DFT results

formula  space group  method  remark  ΔH<sub>f</sub> [eV/atom]
Sn2Pt2S6TeSe  Cm  LDA  doubtful: it includes the strain energy of another functional's geometry  -0.47
monoclinic Pd<sub>3</sub>Ni<sub>3</sub>Na<sub>4</sub>  Cm, No. 8  PET-OMat-S (machine-learned potential)  -  0.15
TaVN2  Cmc21  r2SCAN+SOC  -  -1.33
orthorhombic In<sub>2</sub>S<sub>2</sub>Se  Imm2, No. 44  r²SCAN  -  -0.72
cubic SnC<sub>2</sub>N<sub>4</sub>  Pn-3m, No. 224  vdW-DF3-opt2  -  0.41
rhombohedral RhCsTe<sub>2</sub>  R-3m, No. 166  WC  doubtful: it includes the strain energy of another functional's geometry  -0.62
tetragonal In<sub>4</sub>NiIr  P4/mmm, No. 123  r²SCAN  -  -0.22
rhombohedral SbGa<sub>2</sub>Al<sub>2</sub>N<sub>5</sub>  R3m, No. 160  SevenNet-l3i5 (machine-learned potential)  -  -0.60
monoclinic CdCu<sub>2</sub>SiSTe<sub>3</sub>  Cm, No. 8  r²SCAN  -  -0.31
cubic SnOsTaLi  F-43m, No. 216  PET-OMat-S (machine-learned potential)  -  -0.30
hexagonal ZnBaSi  P6<sub>3</sub>/mmc, No. 194  PBEsol  -  -0.40
tetragonal Ni<sub>2</sub>TaB<sub>2</sub>  I4/mmm, No. 139  HSE06  doubtful: it includes the strain energy of another functional's geometry  -0.52